DFT results

Task: estimate the r2SCAN meta-GGA result for ordered Ba0.5Ca0.5F in R-3m (uniaxial [11-20] strain of -0.8%).
Answer: energy relative to the unstrained structure 0.238 meV/atom and uniaxial normal stress (compression negative) -0.351 GPa

Task: estimate the mBEEF result for Ga2AlN3 in Imm2 (ε_biax = +2% in the (001) plane, all other strains zero).
Answer: energy relative to the unstrained structure 11.15 meV/atom and half-trace of the in-plane stress tensor (compression negative) 8.923 GPa

Task: estimate the r2SCAN+D3(BJ) result for beta-gallium(II) sulfide in P63/mmc (-2.25% uniaxial deformation along [0001], cell otherwise fixed).
Answer: energy relative to the unstrained structure 1.429 meV/atom and uniaxial normal stress (compression negative) -0.812 GPa

Q: What does DFT (PBEsol) give for rhombohedral aluminum carbide in R-3m (+0.75% biaxial strain parallel to (11-20))?
A: The energy relative to the unstrained structure is 1.333 meV/atom and the half-trace of the in-plane stress tensor (compression negative) is 2.632 GPa.

Task: estimate the r2SCAN meta-GGA result for AgGaCl3Br in P1 (uniaxial [100] strain of +1%).
Answer: energy relative to the unstrained structure 0.046 meV/atom and uniaxial normal stress (compression negative) 0.040 GPa

Task: estimate the PET-OMAD-S (machine-learned potential) result for Zn2CdHgS3Se in Pm (ε_biax = +2.4% in the (001) plane, all other strains zero).
Answer: energy relative to the unstrained structure 11.22 meV/atom and half-trace of the in-plane stress tensor (compression negative) 3.130 GPa

Task: estimate the r2SCAN+D3(BJ) result for BiIn2SbTe6 in Pm (ε_biax = +3% in the (001) plane, all other strains zero) (remark: doubtful: two programs disagree under rVV10).
Answer: energy relative to the unstrained structure 15.76 meV/atom

Q: What does GFN1-xTB (tight binding) give for Pb3SeTe2 in Immm (+2% biaxial strain parallel to (001))?
A: The energy relative to the unstrained structure is 12.16 meV/atom and the half-trace of the in-plane stress tensor (compression negative) is 3.262 GPa.

Q: What does MACE-MPA-0+D3(BJ) (machine-learned potential) give for CN in Pnnm (uniaxial [010] strain of -0.5%)?
A: The energy relative to the unstrained structure is 0.166 meV/atom and the uniaxial normal stress (compression negative) is -1.777 GPa.

Task: estimate the DFT (PBEsol) result for AlBN2 in R3m (+1.6% uniaxial strain along [0001]).
Answer: energy relative to the unstrained structure 4.085 meV/atom and uniaxial normal stress (compression negative) 10.04 GPa

Q: What does DFT (PBEsol) give for Sc2SbAsO6 in R3m (+0.8% biaxial strain parallel to (10-10))?
A: The energy relative to the unstrained structure is 0.713 meV/atom and the half-trace of the in-plane stress tensor (compression negative) is 0.984 GPa.

Q: What does PET-OMat-S (machine-learned potential) give for AgCNS in C2/c (+3% shear strain between [010] and [100])?
A: The energy relative to the unstrained structure is 0.269 meV/atom and the shear stress τ is 0.158 GPa.

Q: What does r2SCAN meta-GGA give for ordered Sn0.125Ge0.125Si0.75 in Pm (shear strain of +0.75% between the [100] and [001] directions)?
A: The energy relative to the unstrained structure is 0.178 meV/atom and the shear stress τ is 0.345 GPa.

Q: What does WC give for Cs2PtF4Cl2 in I4/mmm (uniaxial [001] strain of +1%)?
A: The energy relative to the unstrained structure is 0.136 meV/atom and the uniaxial normal stress (compression negative) is 0.195 GPa.

Task: estimate the PET-OMat-S (machine-learned potential) result for ScSnIO6 in P312 (+2.4% biaxial strain parallel to (0001)).
Answer: energy relative to the unstrained structure 11.58 meV/atom and half-trace of the in-plane stress tensor (compression negative) 5.181 GPa

Q: What does DFT-LDA give for WTe2 in R3m (+3% biaxial strain in the (0001) plane)?
A: The energy relative to the unstrained structure is 20.73 meV/atom and the half-trace of the in-plane stress tensor (compression negative) is 4.470 GPa.